Calculated properties

1. Si7C3 (space group No. 119), neutral missing Si atom (v_Si) (site 3 of 4), 50-atom cell, C-rich: HSE (remark: doubtful: it includes the strain energy of another functional's geometry) formation energy -2.94 eV
2. Ti2Al (space group No. 194), neutral missing Ti atom (v_Ti) (11-fold site), 36-atom cell, Al-rich: HSE (remark: doubtful: it includes the strain energy of another functional's geometry) formation energy 1.50 eV
3. SrPdNiSb2 (space group No. 129), neutral Ni-on-Pd antisite defect (Ni_Pd), 30-atom cell, from the pure elements: r²SCAN formation energy 0.53 eV
4. Ni4AuZn3 (space group No. 51), neutral Ni-on-Zn antisite defect (Ni_Zn) (site 3 of 3), 32-atom cell, from the pure elements: r²SCAN+rVV10 formation energy 0.78 eV
5. TaWS2Se2, neutral missing Se atom (v_Se) (next to 1 Ta and 2 W) in a sheet, 36-atom cell, from the pure elements: MS-PBEl (remark: doubtful: it includes the strain energy of another functional's geometry) formation energy 2.56 eV
6. Ba2TiNbO6 (space group No. 123), neutral O self-interstitial (O_i), 30-atom cell, from the pure elements: r²SCAN (remark: doubtful: two programs disagree under PBEsol) formation energy -0.50 eV
7. NbPt6Sn (space group No. 123), neutral Pt-on-Sn antisite defect (Pt_Sn), 32-atom cell, from the pure elements: r²SCAN formation energy 0.44 eV
8. Ti3C2As (space group No. 194), neutral As self-interstitial (As_i), 48-atom cell, from the pure elements: GGA-PBEsol formation energy 5.10 eV
9. TaWMo2 (space group No. 123), neutral missing Ta atom (v_Ta), 32-atom cell, from the pure elements: r²SCAN+SOC formation energy 5.04 eV
10. AgCu3Zn4 (space group No. 123), neutral missing Zn atom (v_Zn), 32-atom cell, from the pure elements: GGA-PBEsol (remark: doubtful) formation energy 1.22 eV
11. CdZn3O4 (space group No. 166), neutral Zn-on-Cd antisite defect (Zn_Cd), 32-atom cell, from the pure elements: r²SCAN formation energy -0.45 eV
12. RuFe2Ga (space group F-43m), neutral Ru vacancy, 32-atom cell, from the pure elements: r²SCAN formation energy 1.38 eV
13. La5P4Sb (space group C2/m), neutral P vacancy (site 1 of 2), 30-atom cell, from the pure elements: r²SCAN+SOC (remark: doubtful: it includes the strain energy of another functional's geometry) formation energy 3.50 eV
14. Hf2InN (space group No. 160), neutral N self-interstitial (N_i), 28-atom cell, from the pure elements: HSE (remark: doubtful: it includes the strain energy of another functional's geometry) formation energy 0.49 eV
15. LuAlSi (space group Cmcm), neutral Si vacancy, 36-atom cell, from the pure elements: PET-OMAD-S (machine-learned potential) formation energy 1.34 eV
16. Cs3GeF7 (space group No. 127), neutral Cs self-interstitial (Cs_i), 44-atom cell, from the pure elements: GGA-PBEsol formation energy 1.82 eV
17. Mo4Co3 (space group Cmmm), neutral Mo-on-Co antisite, 28-atom cell, Co-rich: HSE (remark: doubtful: it includes the strain energy of another functional's geometry) formation energy -0.94 eV
18. TaV2Mn3 (space group No. 123), neutral vanadium-on-Mn antisite defect (next to 6 Mn and 8 V), 24-atom cell, from the pure elements: r²SCAN formation energy 0.25 eV
19. MgTi2FeIr2Ga2 (space group No. 115), neutral Ti-on-Ga antisite defect (Ti_Ga), 32-atom cell, from the pure elements: GGA-PBEsol formation energy 0.09 eV
20. SrLa3Al8 (space group No. 8), neutral La-on-Al antisite defect (La_Al) (site 1 of 4), 36-atom cell, from the pure elements: PET-MAD-S 1.6 (machine-learned potential) formation energy 1.73 eV
21. Hg3Zn3Se2Te4 (space group No. 25), neutral missing Se atom (v_Se) (next to 4 Zn), 24-atom cell, from the pure elements: PET-OMAD-S (machine-learned potential) formation energy 3.07 eV
22. La4SnPTe2 (space group No. 10), neutral Te-on-Sn antisite defect (Te_Sn), 32-atom cell, from the pure elements: r²SCAN formation energy -1.87 eV
23. YPt3Ni2 (space group No. 191), neutral H interstitial (H_i), 36-atom cell, from the pure elements: PET-OMat-S (machine-learned potential) formation energy 0.39 eV
24. Co5PdNi6 (space group Cmmm), neutral Co vacancy (site 2 of 3), 36-atom cell, from the pure elements: HSE (remark: doubtful: it includes the strain energy of another functional's geometry) formation energy 1.53 eV
25. Li2PbGeSe4 (space group No. 121), neutral Pb-on-Se antisite defect (Pb_Se), 32-atom cell, from the pure elements: vdW-DF-cx (remark: doubtful: it includes the strain energy of another functional's geometry) formation energy 2.44 eV
26. AgBrCl, neutral Br-on-Cl antisite defect (Br_Cl) in a sheet, 36-atom cell, from the pure elements: GGA-PBEsol formation energy 0.06 eV
27. NaGaAs (space group C2/m), neutral Na vacancy, 36-atom cell, from the pure elements: SevenNet-0 (machine-learned potential) formation energy 1.00 eV
28. SrTiF5 (space group No. 15), neutral F self-interstitial (F_i), 28-atom cell, from the pure elements: GGA-PBEsol formation energy -4.10 eV
29. Hf5Ta2C7 (space group No. 2), neutral Hf-on-Ta antisite defect (Hf_Ta), 28-atom cell, from the pure elements: PET-OMAD-S (machine-learned potential) formation energy -0.43 eV
30. Sr2Cu4GeAs3 (space group No. 115), neutral missing As atom (v_As) (5-fold site), 30-atom cell, from the pure elements: N12 (remark: doubtful: it includes the strain energy of another functional's geometry) formation energy 2.77 eV
31. NbWS2Se2 (space group No. 156), neutral missing Nb atom (v_Nb) (next to 6 Se), 48-atom cell, from the pure elements: r²SCAN (remark: doubtful: it includes the strain energy of another functional's geometry) formation energy 3.96 eV
32. Sc4Ga2CN (space group No. 164), neutral missing Sc atom (v_Sc) (next to 3 C), 32-atom cell, from the pure elements: optB88-vdW (remark: doubtful: it includes the strain energy of another functional's geometry) formation energy 5.30 eV